First-principles data

Q: What does PET-OMAD-S (machine-learned potential) give for SnZrHfC (P-6m2)?
A: The bulk modulus is 128 GPa.

Task: estimate the DFT-r2SCAN result for NiMn3 (Pm-3m) (remark: doubtful).
Answer: bulk modulus 294 GPa

Q: What does DFT-HSE06 give for In2Ba6ON (Fm-3m)?
A: The bulk modulus is 33 GPa.

Task: estimate the MACE-MPA-0 (machine-learned potential) result for Ni2CuY6Mg3 (Cmmm).
Answer: bulk modulus 51 GPa

Task: estimate the DFT-PBEsol result for Cu2YMg (P6_3/mmc).
Answer: bulk modulus 78 GPa

Q: What does PET-OMAD-S (machine-learned potential) give for GaBa2SbO6 (Fm-3m)?
A: The bulk modulus is 146 GPa.

Task: estimate the DFT-PBEsol result for disilicon dinitride oxide (Si2N2O) (Cmc2_1).
Answer: bulk modulus 125 GPa

Task: estimate the SevenNet-0 (machine-learned potential) result for RbCsO2Cl (Cm).
Answer: bulk modulus 15 GPa

Q: What does PET-OMat-S (machine-learned potential) give for FeScB2O6 (R-3) (remark: not the ground state)?
A: The bulk modulus is 167 GPa.

Q: What does DFT-PBEsol give for Ga2Sc2LaN5 (R-3m)?
A: The bulk modulus is 186 GPa.

Q: What does DFT-PBEsol give for Ga3AlPt4Ge4 (P-43m)?
A: The bulk modulus is 132 GPa.

Q: What does SevenNet-0 (machine-learned potential) give for CuZrSi (P-6m2)?
A: The bulk modulus is 124 GPa.